Simulation summary

[HSE06] HfZrO4 [Pc, monoclinic], Ta–N defect pair (Ta_{Hf}–N_{O}), spin-1/2 center of approximate C1 symmetry in the -1 charge state, on the O site bonded to 2 Hf and 2 Zr (mean bond length 2.19 Å), polar o-phase, Hf and Zr ordered on alternate (001) planes: net unpaired spin on all hafnium atoms combined = 0.02 electrons, net unpaired spin on all nitrogen atoms combined = 0.02 electrons, net unpaired spin on all oxygen atoms combined = 0.21 electrons, net unpaired spin on all tantalum atoms combined = 0.66 electrons, net unpaired spin on all zirconium atoms combined = 0.10 electrons
[HSE06] HfO2 [Pca2_1, orthorhombic], W-for-Hf substitution (W_{Hf}), charge state +1, total spin 1/2, approximate point group C1 (remark: the electron may be partly the host's own): net unpaired spin on all hafnium atoms combined = 0.03 electrons, net unpaired spin on all oxygen atoms combined = 0.21 electrons, net unpaired spin on all tungsten atoms combined = 0.76 electrons
[r2SCAN on HSE06 geometries] monoclinic ZrO2 [P21/c], Hf on Zr's site next to Si on Zr's site, charge -1, spin 1/2, about C1 symmetry: net unpaired spin on all hafnium atoms combined = 0.01 electrons, net unpaired spin on all oxygen atoms combined = 0.33 electrons, net unpaired spin on all silicon atoms combined = 0.61 electrons, net unpaired spin on all zirconium atoms combined = 0.05 electrons
[HSE06] HfSiO4 [I41/amd], Si on Hf's site next to Y on Hf's site, charge -2, spin 1/2, about C1 symmetry: net unpaired spin on all hafnium atoms combined = 0.01 electrons, net unpaired spin on all oxygen atoms combined = 0.34 electrons, net unpaired spin on all silicon atoms combined = 0.65 electrons, net unpaired spin on all yttrium atoms combined = 0.00 electrons
[DD-PBE0 on HSE06 geometries] alpha-quartz SiO2, Hf–Hf defect pair (Hf_{Si}–Hf_{Si}), charge state +1, total spin 1/2, approximate point group C1: net unpaired spin on all hafnium atoms combined = -0.02 electrons, net unpaired spin on all oxygen atoms combined = 1.02 electrons, net unpaired spin on all silicon atoms combined = 0.00 electrons